First-principles data

gas-phase adduct of MoO(OH)3Cl with H2O preceding protonolysis to MoO(OH)4 and HCl, 2S+1 = 1
functional: ωB97X-D3(BJ)
molybdenum–chlorine distance for the bond that the reaction cleaves: 2.43 Å
Mayer bond order for the molybdenum–chlorine bond that undergoes cleavage in the reaction: 0.86
hydrogen–oxygen distance for the bond that the reaction cleaves: 0.97 Å
Mayer bond order for the hydrogen–oxygen bond that undergoes cleavage in the reaction: 0.96
Mo–O separation for the bond created by the reaction: 2.52 Å
Mo-O MBO (bond formed on reaction): 0.26

the gas-phase protolysis ReCl5 + N2H4 → Re(NH2NH)Cl4 + HCl
functional: r2SCAN-D4//ωB97X-D3(BJ)
remark: the same calculation in ωB97M-V missed its lab check on activation energies; strong spin-orbit coupling is left out
Δ‡H at 298 K (triplet PES, referenced to separated reactants): -58.9 kJ/mol

4H-SiC [P63mc, no. 186], Si(C)-Ga(Si), 4H polytype, charge 0, spin 1/2, on the hexagonal site of Si and the quasi-cubic site of C, about Cs symmetry, nucleus: Si with 3 Si at 2.15 to 2.16 Å and 1 Ga at 2.29 Å, part of the defect and with the most spin
functional: HSE06
remark: the isotropic part lacks core polarization
smallest-magnitude principal value of the ²⁹Si hyperfine tensor: 12.7 MHz
middle principal silicon-29 HFC value by magnitude: 13.8 MHz
largest-magnitude principal component of A(²⁹Si): -155 MHz

Ta [Im-3m, no. 229], Cr(Ta) defect
functional: r2SCAN
partial charge on chromium from Bader analysis: -0.22 e
Cr magnetic moment: 0 μB
relaxation volume: -6.2 Å^3
shortest chromium-tantalum distance: 2.76 Å

AlN(10-10) with OH and H coadsorbed on all surface Al and N sites, respectively (one per site), reaction O-H* + TiCl4 → O-TiCl3* + HCl (first ligand exchange), cell area 0.93 nm²
functional: rev-vdW-DF2//r2SCAN+rVV10
remark: not checked against measurements; other bonds change too
ΔE from infinitely separated reactants to infinitely separated products: -0.64 eV
energy of reaction with all products still adsorbed, relative to the isolated reactants: -0.98 eV
volatile by-product desorption energy: 0.34 eV

N2O(ads) → NO(ads) + N(ads) on Mo(110) at a CO precoverage of 10.7 nm⁻², supercell area of 1.12 nm²
functional: r2SCAN+rVV10//rev-vdW-DF2
remark: the same calculation in rev-vdW-DF2 missed its lab check on clean surfaces' barriers; an adsorbed state may be short-lived; the barrier may be too high, as the path starts above the reactants' lowest state
E_TS − E_IS, with the adsorbed reactant as initial state: 0.78 eV

CuCl(110) slab, reaction Cu* + Cl* + dmpe(g) → Cu vacancy + CuCl(dmpe)(g) (dmpe = 1,2-bis(dimethylphosphino)ethane) at a top Cu atom (originally bonded to 3 Cl), 1.60 nm² supercell
functional: r2SCAN+rVV10
remark: not checked against measurements; the whole slab distorted, so it may not be the real surface
ΔE_rxn per atom removed (overall reaction): -0.04 eV

zircon-type HfSiO4, P(Si)-N(O), charge -1, spin 1/2, about C1 symmetry, nucleus: O with 1 P at 1.55 Å and 2 Hf at 2.24 Å, 2.24 Å from the atom with the most spin
functional: HSE06
remark: this charge is never the stable one
integrated p spin density inside the atomic PAW sphere: -0.002 electrons

monoclinic ZrO2 [P21/c], vacancy on O's site, fourfold O site, neutral
functional: PBEsol
remark: a lower structure may have been missed; this charge state may not be the stable one
zirconium–vacancy separation for the 2 closest zirconium atoms: 2.16 Å
radial distance r from the vacancy centre (3rd nearest Zr atom): 2.24 Å
d(vac–Zr) for the 4th nearest Zr atom: 2.27 Å
oxygen–vacancy separation for the 2 closest oxygen atoms: 2.52 Å
radial distance r from the vacancy centre (3rd nearest O atom): 2.58 Å
d(vac–O) for the 4th nearest O atom: 2.59 Å

oxygen vacancy (V_O) in amorphous indium gallium zinc oxide with In:Ga:Zn = 2:3:1, mean of the values at the individual sites
functional: DD-PBE0 + transition-state theory with r2SCAN prefactors
remark: a learned potential made the glass; not checked against measurements; in r2SCAN it would probably ionise first at most sites; a larger cell would probably lower r2SCAN's barrier at most sites
log10(rate/s⁻¹) at T = 100 °C, vacancy migration by the lowest-barrier single hop, charge 0: -11.9
log10(rate/s⁻¹) at T = 250 °C, vacancy migration by the lowest-barrier single hop, charge 0: -4.5
log10(rate/s⁻¹) at T = 400 °C, vacancy migration by the lowest-barrier single hop, charge 0: -0.4

Ti2AlC [P63/mmc], Pd migration by the vacancy mechanism, on Al's site, paired with a vacancy of Al
functional: PBEsol on r2SCAN geometries
remark: not checked against measurements; activation energies built on it missed their lab check
migration barrier within the (001) plane: 0.91 eV
peak energy of the highest impurity–vacancy exchange step, measured from the most strongly bound impurity–vacancy pair: 0.23 eV

polar o-HfO2 with 6.25% of the cations replaced by La and 1.56% of the O sites left vacant as compensation, (001)-oriented film at -1% biaxial strain, single Hf30La2O63 special quasirandom structure, lowest unconstrained polarization-switching path found for 32 formula units
functional: HSE06 on r2SCAN+rVV10 geometries
remark: not checked against measurements
switching barrier E_b: 33.0 meV per formula unit